Simulation summary

O(2×2)/Ru(0001) surface with hcp-site O at 1/4 ML coverage, surface Ru atom (bonded to O and 9 Ru, and to O of the adsorbate; 1.1 Å below the adsorbate-free surface's top heavy atom) beside intact adsorbed (3-aminopropyl)triethoxysilane, coverage 0.57 per nm² by r²SCAN+rVV10 => r(Ru-O) 2.03 Å, minimum bond distance r_min(Ru–Ru) 2.54 Å, maximum Ru–Ru bond length 2.91 Å, interatomic distance of the Ru-O bond (substrate to adsorbate) 2.51 Å